Computed values

Calculations on Cs2Be2Br3Cl3 (P1, No. 1) with optPBE-vdW yield a ΔH_mix relative to CsBeCl3 (C2/m) and CsBeBr3 (C2/m) of 0.266 meV per atom.